First-principles data

Calculations on an O atom (bonded to 2 Ga and 1 Zn; 3.74 Å from the defect) at interstitial H (charge -1; as H on metal; nearest metals Zn at 1.7 Å, Ga at 1.7 Å, Ga at 2.6 Å, Ga at 2.6 Å and Ga at 3.3 Å) in amorphous GaZnO_x (Ga/Zn = 5/1) with r2SCAN (remark: such values missed their lab check; a learned potential made the glass; usually not the lowest form at this charge) yield a ¹⁷O QCC (C_Q) of 5.56 MHz and a quadrupolar asymmetry of 0.29. Calculations on a primary knock-on molybdenum atom in molybdenum(IV) sulfide (2H polytype, 6-fold S-coordinated, 150-atom supercell at 0 K, r2SCAN+rVV10 lattice constants, recoil along [1 -0.71 -0.29 -0.73], 24° from the nearest bond direction, impact parameter 1.0 Å to the S atom 2.2 Å ahead) with r²SCAN molecular dynamics yield a peak displacement of the struck atom (6.91 eV recoil) of 0.83 angstrom, a peak displacement of the struck atom (11.9 eV recoil) of 1.38 angstrom, a peak displacement of the struck atom (17.2 eV recoil) of 3.05 angstrom, a peak displacement of the struck atom (18.8 eV recoil) of 3.38 angstrom and a peak displacement of the struck atom (20.6 eV recoil) of 3.78 angstrom. Calculations on an O atom (bonded to 1 Ga and 3 Zn; 2.01 Å from the defect) at interstitial H (charge -1; as a hydroxyl; nearest metals Zn at 2.4 Å, Zn at 2.4 Å, Zn at 2.4 Å, Ga at 2.6 Å and In at 2.7 Å) in amorphous In-Ga-Zn oxide (In:Ga:Zn = 5:1:6) with LAK on r²SCAN geometries (remark: such values missed their lab check; a learned potential made the glass; it may ionize in a larger cell; metals trap two of the electrons, and in HSE06 such forms are almost never as stable as charge +1; includes a lasting rearrangement of the glass) yield a ¹⁷O QCC (C_Q) of -2.33 MHz. Calculations on perovskite BaTiO3 with 1 K for Ba and 1 Nb for Ti in 8 formula units (one quasi-random cell, stress-free, space group Cm, pseudocubic axes a ≤ b ≤ c) with r²SCAN+rVV10 (remark: not checked against measurements) yield a length of lattice vector a of 4.006 angstrom, a lattice parameter b of 4.006 angstrom, a lattice constant c of 4.010 angstrom, a V/Z of 64.36 Å3, an average cation–anion–cation bond angle between linked octahedra of 172.6 degrees and a max(abs(α − 90°), abs(β − 90°), abs(γ − 90°)) of 0.2 degrees. With HSE06 at r²SCAN's lattice, we obtain for a P–Sc defect pair (P_Si–Sc_Si) in 4H-carborundum [P6_3mc] (4H host, C1-symmetric defect of net charge +1) an average P–C bond length over 2 bonds to the defect P of 1.781 angstrom. With r2SCAN, we obtain for an In atom (with a share of the trapped electrons; neighbours O at 2.08, 2.23, 2.41 and 2.45 Å; nearest metal Ga at 2.70 Å; 1.87 Å from the defect) at an O vacancy (charge 0; the missing O was bonded to 1 In and 2 Ga; nearest metals Ga at 1.5 Å, In at 1.9 Å, Ga at 2.4 Å, In at 3.2 Å and Ga at 3.6 Å) in amorphous InGaO_x (In/Ga = 1/2) (remark: not checked against measurements; a learned potential made the glass; with the core hole its sign may differ) an initial-state In 1s core-level shift (CLS) from the mean In binding energy in the defect-free film of 0.43 eV and an initial-state indium 1s core-electron binding energy minus that of the same atom without the defect of 0.19 eV. Calculations on As at the Σ5 (310)[001] symmetric tilt grain boundary in bcc Mo (one solute atom per 0.78 nm²) with PBEsol (remark: only its sign in r2SCAN was checked against measurements) yield a Δ(2γ_int) per solute atom in the Rice-Wang model, solute at its most stable site on either fracture surface (negative = embrittling) of -2.18 eV. With DD-RSH-CAM, we obtain for Ca at the Zn position in ordered Mg0.125Zn0.875Se [F-43m] (alloy with ordered site occupancy, 4b crystallographic site with 4 adjacent selenium atoms, 2.47 Å away on average) (remark: a charge may not be stable; a further charge may be stable) a q_max (stable charge states) of 2 e and a lower end of the stable charge-state range of 0.00 e. Calculations on an O atom (bonded to 2 In and 1 Ga; 2.42 Å from the defect) at interstitial H (charge -1; as a hydroxyl; nearest metals Ga at 2.3 Å, Ga at 2.6 Å, In at 2.6 Å, In at 2.9 Å and Ga at 3.1 Å) in amorphous InGaO_x (In/Ga = 1/1) with LAK on r²SCAN geometries (remark: such values missed their lab check; a learned potential made the glass; metals trap two of the electrons, and in HSE06 such forms are almost never as stable as charge +1; includes a lasting rearrangement of the glass) yield a ¹⁷O QCC (C_Q) of 4.73 MHz. Calculations on a surface C atom (bonded to 3 H, and to N of the adsorbate; 0.5 Å above the adsorbate-free surface's top heavy atom) beside reacted aniline (split into C7H9N (with CH3 from the slab, with no bond to the surface) and H (on O)) on α-cristobalite SiO2(101) slab carrying 4.9 OCH3 per nm² of surface (adsorbate coverage of 0.61 per nm²) with r²SCAN ΔSCF on r²SCAN+rVV10 geometries (remark: its lab check passed, but had no case like this; other products may be lower) yield a C 1s binding energy (referenced to the vacuum level of the adsorbate-free surface, calibrated to one measured line) of 290.43 eV. Calculations on 4H-SiC (space group P6₃mc) in which V replaces 2.78% of the C atoms (1.3×10²¹ cm⁻³) (periodic array of neutral dopants, hexagonal site beside 4 Si, at the undoped r2SCAN lattice, site symmetry m, no SOC) with HSE06 on r²SCAN geometries (remark: not checked against measurements; another form is close in energy, and other methods may prefer it) yield a computed Ē(third-lowest majority-spin in-gap impurity band) − E_VBM of 1.17 eV, a computed bottom of the third-lowest majority-spin impurity band in the gap (above the valence band edge) of 1.01 eV, a computed top of the third-lowest majority-spin impurity band in the gap (above the valence band edge) of 1.28 eV, an occupation of the third-lowest majority-spin in-gap impurity band of 100 %, a share on V of the third-lowest majority-spin impurity band in the gap of 73 % and a share on V's neighbors of the third-lowest majority-spin impurity band in the gap of 6 %. Calculations on a free-standing 1.14 nm thick (10-10) film of Cu2Al3 [P-3m1] (10 atomic layers, both faces Al-terminated, 300 K, current along [1-210]) with PBEsol on rescaled r²SCAN geometries (remark: not checked against measurements) yield a conductance per unit width in the ballistic limit of 9.01 G₀/nm, a ballistic conductance per unit cross-sectional area of 0.615 ×10¹⁵ S/m², a per-area ballistic conductance ratio (G/A)/(G/A)_bulk of 1.06 and a ratio of electrical conductivity to that of the bulk for a common constant relaxation time of 0.867.